Calculated properties

SrBi(BF4)F6 in P21/c was studied in r2SCAN shifted to the HSE06 gap, where its principal refractive index at 589 nm (29° from a) equals 1.46, its index of refraction at 589 nm for light polarized 28° from the c-axis equals 1.47 and its n (E ∥ b, λ = 589 nm) equals 1.48. Within r2SCAN shifted to the HSE06 gap, Ca3Ag2Si4O14 in C2/c is found to have a n(589 nm) for E ⊥ bc of 1.95, a n (E ∥ b, λ = 589 nm) of 2.00 and a refractive index at 589 nm for light polarized along c of 2.11. Within r2SCAN shifted to the HSE06 gap, BaSrTi2O6 in I4mm is found to have a n_o(589 nm) of 2.32 and a refractive index at 589 nm for light polarized along c of 2.27. As measured, Ba0.5Sr0.5TiO3 (alloy, Pm-3m) has a refractive index of 1.97 (film, at 800 nm) and a refractive index of 2.37 (film, at 600 nm, 298 K). orthorhombic Ag2S4SnSr in I222, no. 23 was studied in r2SCAN shifted to the HSE06 gap, where its refractive index n_a at 589 nm equals 2.76, its n (E ∥ b, λ = 589 nm) equals 2.74 and its refractive index at 589 nm for light polarized along c equals 2.50. Within r2SCAN shifted to the HSE06 gap, tetragonal Ag2O12P4Sr in P4/nbm, no. 125 is found to have a n_o(589 nm) of 1.67 and a refractive index at 589 nm for light polarized along c of 1.69. Within r2SCAN+rVV10 shifted to the HSE06 gap, hexagonal Br9Cs3Nb2 in P63/mmc, no. 194 is found to have a n_o(589 nm) of 1.99 and a refractive index at 589 nm for light polarized along c of 1.90. Within r2SCAN+U shifted to the HSE06 gap, trirutile Cr2MoO6 is found to have a n_o(589 nm) of 2.92 and a refractive index at 589 nm for light polarized along c of 3.03. Within r2SCAN+rVV10 shifted to the HSE06 gap, Ca3La2UP6 in C2/m is found to have a refractive index (589 nm, nearly ⊥ ab plane) of 3.28, a n (E ∥ b, λ = 589 nm) of 3.94 and a principal refractive index at 589 nm (7° from a) of 4.19.